Simulation summary

thallium tin sulfide Tl₂Sn₂S₅ in #15 | the Wannier-Mott model (on r2SCAN's masses and permittivity) (remark: by the Wannier-Mott model) | binding energy Eb of the lowest singlet exciton (G₀W₀ bands) 0.108 eV
Y-Co-Ni compound YCo₃Ni₂ in #191, (112̄0)-oriented surface | r2SCAN | specific surface energy 2.0 J/m²